1. Ho<sub>2</sub>SBr<sub>2</sub> (No. 166): rev-vdW-DF2 (remark: 4f moments left out) magnetic moment 0.00 μB per atom
2. GaSn2Bi (R3m), (11-20) surface: r²SCAN+rVV10 surface energy γ 0.67 J m⁻²
3. K3In4Bi4 (Immm): phonons alone in r²SCAN, at 300 K mean free path of conduction electrons at 300 K with the r2SCAN meta-GGA 5.2 nm
4. NiAs-type MnSe: DFT-r2SCAN bulk modulus K 70 GPa